At the PBEsol level, tetragonal magnesium cadmium zinc oxide (Mg2CdZnO4) (space group P-4m2) (+1% uniaxial strain along [001]) shows a lowest optical phonon at the zone centre (negative if imaginary) of 75.18 cm⁻¹.